DFT results

Compound	Space group	System	experiment	Method	Remark	Electron affinity [eV]
PtTe2	-	Te-site P (P(Te)) in a sheet, 4.17% P	-	PW91	-	4.56
SnPbS2(10-10) surface	R-3m	7.3 Å film	-	MS2	-	4.22
ZrTiO4	P2/c	(001) surface, 5.1 Å film	-	DFT-PBEsol	-	3.32
TiZrP2Cl2	Pm	two-dimensional crystal, 3 layers	-	hybrid DFT (HSE06)	doubtful: the run may have ended in a false, metastable or unconverged electronic or spin state	5.88
rock-salt RbH	Fm-3m	(001) surface, 11.9 Å film	-	HSE06@PBE	-	0.67
ZnMg2O3	-	film with its surfaces parallel to the (001) planes, about 9 Å thick ({110} on the underlying cubic axes)	-	hybrid DFT (HSE06)	-	2.70
rh-In2O3(0001) surface	-	4.9 Å film	In2O3 (Ia-3): electron affinity 4.5 eV	PBE0@PBE	-	3.87
LiI	-	film with its surfaces parallel to the (110) planes, about 10 Å thick, with Ag for the outermost Li	-	DFT (LDA)	-	4.52
AlN	-	(110) film, about 11 Å thick	-	revPBE	-	2.79
AlGa2In3P6(100) surface	C2	6.0 Å film	-	HSE06@PBE	-	4.60
InCuSSe(11-20) surface	R3m	6.0 Å film	-	RPBE	-	4.19
BiSb3Te6	-	neutral Te vacancy (site 5 of 6) in a sheet, 20-atom cell	-	DFT-PBEsol	doubtful	4.36
α-CsCl(110) surface	-	11.5 Å film	-	revTPSS	-	0.73
Li2SbNbO6	Amm2	(010) surface, 13.3 Å film	-	PW91	-	6.05
ZnSn2O3(100) surface	C2/m	4.4 Å film	-	DFT-PBEsol	-	3.89
YKF4(11-20) surface	R-3m	4.0 Å film	-	DFT (LDA)	-	0.87
GaAl5Se3S3	-	two-dimensional crystal	-	HSEsol	doubtful	3.69
Ge2Si3C3Sn2(11-20) surface	R3m	7.3 Å film	-	DFT-PBE	-	4.30
beta-Ga2Se3(010) surface	-	5.8 Å film	-	PBE0@PBE	-	3.51
CuPt-ordered In2PAs	R3m	(11-20) surface, 6.3 Å film	-	DFT-PBE	-	4.51
Zn6SeTe5(100) surface	C2	6.4 Å film	-	DFT (r2SCAN)	-	3.64
HgS	P63mc	(10-10) surface, 7.2 Å film	-	DFT-PBEsol	-	4.70
Al3GaN3P(11-20) surface	P3m1	6.6 Å film	-	DFT-PBEsol	-	3.56
zinc-blende GaP(110) surface	F-43m	7.7 Å film	electron affinity 3.45 eV (single crystal, (110) face, cleaved surface, approximate preliminary value, photoemission)	PBE+D3	-	4.12